Within r²SCAN, AgTe3 in P2_1/c is found to have a volumetric mass density of 6.37 g/cm³, a ΔE vs. competing phases of 54 meV/atom, a crystal binding energy relative to isolated atoms of 2.40 eV atom⁻¹ and a D(EF) of 0.05 per eV per atom.
C2Fe3Mn4Zn in P4/mmm was studied in r²SCAN, where its highest magnetic moment on any atom equals 3.13 μB, its Js equals 2.03 T, its abs((N_↑ − N_↓)/(N_↑ + N_↓)) at EF equals 19 % and its E(lowest non-FM order) − E(FM) equals 15 meV per magnetic atom.
Within r²SCAN+rVV10, Cd2B2O5 in P-1 is found to have a bulk modulus B of 111 GPa.
Within r²SCAN+rVV10, AgCsF3 in Pm-3m is found to have a volumetric mass density of 5.84 g/cm³, a ΔE vs. competing phases of -35 meV/atom, a crystal binding energy relative to isolated atoms of 3.44 eV atom⁻¹ and a D(EF) of 0.29 per eV per atom.
GdRhAl in Pnma was studied in GGA-PBE, where its highest magnetic moment on any atom equals 6.96 μB, its Js equals 0.00 T, its abs((N_↑ − N_↓)/(N_↑ + N_↓)) at EF equals 0.0 % and its E(lowest non-FM order) − E(FM) equals -4 meV per magnetic atom.
Within r²SCAN+rVV10, AsBr2Cd in P-3m1 is found to have a calculated band gap of 0.69 eV.
Cu3Pd2Y in Imm2 was studied in r²SCAN, where its volumetric mass density equals 8.72 g/cm³, its ΔE vs. competing phases equals 50 meV/atom, its crystal binding energy relative to isolated atoms equals 4.42 eV atom⁻¹ and its D(EF) equals 0.26 per eV per atom.
Within r²SCAN+rVV10, As2FeLiRb2 in P-4m2 is found to have a volume per atom of 25.0 Å³/atom.
szomolnokite (FeSO4·H2O) in C2/c was studied in r²SCAN+U, where its volumetric mass density equals 3.07 g/cm³ and its ΔE vs. competing phases equals -25 meV/atom. Experiment gives it a density of 3.05 g/cm³ (szomolnokite, X-ray density).
Within r²SCAN+rVV10, Se4Tl2W in Pnma is found to have a rigidity modulus of 8 GPa and an E of 20 GPa.
Cl6SrV2 in P-31m was studied in r²SCAN+U, where its volume per atom equals 25.3 Å³/atom.
ordered Cs0.5Na0.5Co2As2 in P4/mmm was studied in PBEsol, from the elastic constants, where its longitudinal elastic wave velocity of the polycrystalline aggregate equals 3.96 km s⁻¹, its vt (polycrystal) equals 2.25 km s⁻¹ and its elastic Debye temperature equals 273 K.